Simulation summary

Crystal; Symmetry; Method; Remark; Result
α-Al2O3; R-3c; r2SCAN+rVV10//rev-vdW-DF2; not checked against measurements; "harmonic free energy of formation at 200 °C (from solid Al and O2 gas at 1 bar) -3.043 eV/atom; harmonic free energy of formation at 300 °C (from solid Al and O2 gas at 1 bar) -2.980 eV/atom; harmonic free energy of formation at 400 °C (from solid Al and O2 gas at 1 bar) -2.916 eV/atom"
Nb2P; Pmma; r2SCAN+rVV10//rev-vdW-DF2; not checked against measurements; "harmonic free energy of formation at 200 °C (from solid Nb and black phosphorus) -0.915 eV/atom; harmonic free energy of formation at 300 °C (from solid Nb and black phosphorus) -0.908 eV/atom; harmonic free energy of formation at 400 °C (from solid Nb and black phosphorus) -0.900 eV/atom"
β-ZrSi; Cmcm; optB88-vdW//rev-vdW-DF2; not checked against measurements; "harmonic free energy of formation at 200 °C -0.839 eV/atom; harmonic free energy of formation at 300 °C -0.833 eV/atom; harmonic free energy of formation at 400 °C -0.828 eV/atom"
V6C5; P3112; rev-vdW-DF2; not checked against measurements; "harmonic free energy of formation at 200 °C -0.615 eV/atom; harmonic free energy of formation at 300 °C -0.608 eV/atom; harmonic free energy of formation at 400 °C -0.602 eV/atom"